LAK on r2SCAN geometries predicts that a Ga atom (with a share of the trapped electrons; neighbours O at 1.84, 1.89 and 1.92 Å; nearest metal Ga at 2.38 Å; 2.28 Å from the defect) at interstitial H (charge -1; as a hydroxyl; nearest metals Ga at 2.3 Å, Ga at 2.4 Å, Ga at 2.6 Å, Ga at 2.7 Å and Zn at 3.1 Å) in amorphous Ga-Zn mixed oxide with a molar Ga-to-Zn ratio of 5:1 (remark: such values missed their lab check; a learned potential made the glass; metals trap two of the electrons) has a NQCC C_Q for Ga-71 of -30.0 MHz and a η_Q of 0.50.